Crystal; Space group; Case; Method; Remark; Result
Cd2Zn2S3Se; Amm2, No. 38; I-for-S substitution (site 2 of 2), 1 in every 12 substituted; r2SCAN+D3(BJ)-ATM; -; substitutional energy 1.98 eV
ordered Mg0.625Zn0.375O; P3m1, No. 156; neutral vacancy on the O sublattice (site 1 of 8), 48-atom simulation cell, with respect to the elemental phases; MS2; doubtful: it includes the strain energy of another functional's geometry; defect formation enthalpy ΔHf 4.40 eV
TiSnTaS6; Cm, No. 8; neutral vacancy on the S sublattice (next to 1 Ta and 2 Ti), 27-atom simulation cell, with respect to the elemental phases; rVV10; -; defect formation enthalpy ΔHf 2.11 eV
InGaWO6; P-421m; (100) surface, 7.0 Å film; HSE06 hybrid DFT; -; surface energy per unit area 0.86 J/m2
SrCaZn2As3; P-1, No. 2; neutral vacancy on the As sublattice (7-fold site), 28-atom simulation cell, with respect to the elemental phases; DFT (PBEsol); -; defect formation enthalpy ΔHf 2.67 eV
SrMoGeO5; C2/c; neutral Ge vacancy, 32-atom cell; HSE06 hybrid DFT; -; "calculated max. energy gap near EF 1.978 eV; calculated electronic gap between occupied and empty levels 0.721 eV; max. atomic spin moment ms 0.792 μ_B"
Cu2I3; Cc; Zn substituting for Cu (site 2 of 2), 1 in 12; MACE-MPA-0 (machine-learned potential); -; substitutional energy -1.19 eV
ScPdAuZn; F-43m; -; AM05; -; DOS within ~0.4 eV of EF 0.489 states/eV per atom
Pb5CdS6 (10-10) surface; P-3m1, No. 164; film 10.7 angstroms in thickness; HISS+SOC; -; electron affinity (EA) 4.17 eV
PdZnF4; I-4; neutral Pd vacancy, 24-atom cell; r2SCAN meta-GGA; -; max. atomic spin moment ms 0.440 μ_B
ZrS2; R-3m; -; r2SCAN+D3(BJ); -; hole eff. mass (directional harmonic avg.) 0.795 m_0
CaMg2Zn9; C2/m, No. 12; -; BEEF-vdW; -; DOS within ~0.4 eV of EF 0.283 states/eV per atom